With r2SCAN ΔSCF, we obtain for an O atom (neighbours Ga at 1.86 Å (which has 3 O), In at 2.06 Å (5 O), In at 2.21 Å (5 O); 2.45 Å from the defect) at an O vacancy holding one H (charge -1; as H on metal; the missing O was bonded to 2 In and 2 Ga; nearest metals Ga at 1.8 Å, In at 2.3 Å, In at 2.6 Å, Ga at 3.4 Å and Ga at 3.5 Å) in indium gallium oxide (amorphous, 3 In per 1 Ga) (remark: not checked against measurements; a learned potential made the glass; the structure isn't a minimum in HSE06; it may ionize in a larger cell; metals trap two of the electrons, and in HSE06 such forms are almost never as stable as charge +1; includes a lasting rearrangement of the glass; without the cell's charged background, about 0.2 eV higher per unit of positive charge) a core-level O 1s binding-energy shift (relative to its element's mean in the defect-free film) of -0.18 eV.

Calculations on the reaction Mg-O + H2 → Mg-H + H-O of one molecule with one Mg-O bond in MgSiO3 (amorphous) (at a typical 1.99 Å Mg–O bond (attacked Mg with CN = 5 to O, leaving O bound to 1 Si + 2 Mg, angles 121° and 145° to the bond), final state) with r2SCAN+rVV10 (remark: a learned potential made the glass; other bonds change too; the attacked bond doesn't fully break) yield a Bader charge of the attacked Mg of 1.69 e, a Bader charge of the leaving O of -1.54 e, a Bader charge of the molecule's attacking H of -0.73 e and a Bader charge of the transferred H of 0.65 e.

Calculations on Sc-substituted Pbca ZrO2 (antipolar orthorhombic), Sc/(all cations) = 12.5%, compensating O vacancy site fraction = 3.12% (epitaxial constraint: polar phase (111), biaxial strain 0%, orientation of lowest energy for this phase, 1 SQS, Zr28Sc4O62) with r2SCAN+rVV10 yield a volume per cation site of 33.65 Å³ and a mean in-plane stress (positive if tensile) of 0.3 GPa.

With HSE06-D3(BJ) on r2SCAN+rVV10 geometries, we obtain for a bilayer of BiTeBr (Te-Bi-Br from the bottom) on BiTeBr (Br-Bi-Te from the bottom) in AcB BaC stacking (sites lettered from the bottom, anions in capitals) (remark: not checked against measurements; sensitive to the layer spacing, which this method didn't relax) an energy relative to AcB CbA stacking of 157.14 meV per unit cell.

With DFT (r2SCAN), we obtain for a Ga atom (with a share of the trapped electrons; neighbours O at 1.86, 1.88 and 1.89 Å; nearest metal Zn at 2.45 Å; 1.65 Å from the defect) at an O vacancy (charge 0; the missing O was bonded to 2 In, 1 Ga and 1 Zn; nearest metals Zn at 1.6 Å, Ga at 1.7 Å, In at 2.4 Å, In at 2.6 Å and In at 3.5 Å) in amorphous In-Ga-Zn oxide (In:Ga:Zn = 2:3:1) (remark: a learned potential made the glass) a gain of s electrons in the atom's sphere (relative to the same atom without the defect) of 0.10.

With RPBE//rev-vdW-DF2, we obtain for the decomposition of Al(CH3)3* to Al(CH3)2* + CH3* on hfac-covered Al-terminated θ-CuAl2(001) at 2.2 hfac/nm² (1.83 nm² cell, hfac: hexafluoroacetylacetonate) (remark: the layer rearranges into a lower form than its reference; the surface itself rearranges; the layer has a lower arrangement that the search missed; counts from the reactant's rearranged layer; the search may have missed a lower arrangement of the layer) a reverse activation barrier from the separately adsorbed products of 1.08 eV.

With DD-PBE0 on HSE06 geometries, we obtain for a Nb dopant on a Si site (NbSi) in 4H-SiC (4H polytype, charge -1, spin 1, on the quasi-cubic site of Si, about C3v symmetry, nucleus: Nb with 5 C at 2.08 to 2.78 Å, part of the defect and with the most spin) (remark: transition-metal guests' couplings missed their lab check; much of the isotropic part may be the PAW potential's error; the PAW potential put a test molecule's isotropic part far off; the orbital term is left out, and may be large) an isotropic ⁹³Nb hyperfine coupling a of -112 MHz.

With rev-vdW-DF2, we obtain for Mo(CH2CHCHCH2)3 adsorbed on Mo(110) precovered with 9.1 CO per nm² (1.75 nm² cell) (remark: the program warned about an electronic state; includes a transfer of charge that depends on the cell, and is probably overstated) a longest Mo-C bond length within the adsorbate of 2.52 Å and a longest C-C bond length within the adsorbate of 1.44 Å.